Calculated properties

crystal  system  theory  remark  log10 k_b (s⁻¹ per site, unit coverages) at 300 °C
reaction Rh(acac)(cod)* + O* → Rh(CH3C(O)CHC(CH2)O)(cod)* + OH* on Rh(100)  acac: acetylacetonate, cod: 1,5-cyclooctadiene  harmonic transition-state theory on optB88-vdW//rev-vdW-DF2  the same calculation in rev-vdW-DF2 missed its lab check on barriers; a bond is so stretched that an adsorbate may be little more than its pieces  1.3